DFT results

| formula | space group | functional | volume [Å³ per atom] |
|---|---|---|---|
| CrRu5 | No. 189 | PBEsol | 13.0 |